Simulation summary

C10H10Cl2HgN6O2 in P-1, at 6 GPa / HSE06+D3(BJ) / calculated energy band gap: 3.00 eV
OsSbP in Pmn21 / PBEsol0 / calculated energy band gap: 1.66 eV
Zr4Mo3 in C2/m / LDA / calculated energy band gap: 0.00 eV
YPd4Cu2Si in R-3m, +1.5% biaxial strain in the (0001) plane, other dimensions held / HSE06 / calculated energy band gap: 0.00 eV